Simulation summary

An ordered monolayer of the thiol C11H25NS (R-SH → RS* + ½ H2, R = 11-aminoundecyl) on clean Cu(111) (5.21 molecules per square nanometre, with 2 in the computational cell) was studied in rev-vdW-DF2 (remark: without the metal adatoms that real thiolates bind), where its number of gauche bonds in the tails equals 0 per cell, its mean number of bonds to the surface equals 3 per molecule and its mean bond length from the molecule's S to the surface's Cu equals 2.40 Å.
An ordered monolayer of the thiol C10H5F17S (R-SH → RS* + H*, R = 1H,1H,2H,2H-perfluorodecyl, H* on a surface anion) on clean (0001) facet of α-phase Al2O3 (3.41 molecules per square nanometre, with 2 in the computational cell) was studied in rev-vdW-DF2, where its number of gauche bonds in the tails equals 1 per cell, its mean number of bonds to the surface equals 1.5 per molecule, its mean bond length from the molecule's S to the surface's Al equals 2.22 Å and its bond length from the molecule's F to the surface's Al equals 1.96 Å.
Within rev-vdW-DF2, an ordered monolayer of the thiol C12H26S (R-SH → RS* + ½ H2, R = dodecyl) on clean W(110) (4.72 molecules per square nanometre, with 1 in the computational cell) is found to have a number of gauche bonds in the tails of 0 per cell, a mean number of bonds to the surface of 4 per molecule and a mean bond length from the molecule's S to the surface's W of 2.66 Å.